Computed values

compound  symmetry  functional  D(E) averaged from about 0.2 eV below to about 0.2 eV above EF [states/eV per atom]  Fermi velocity averaged over the Fermi surface [10⁵ m/s]
PdZn2  #164  DFT-HSE06  0.270  10.66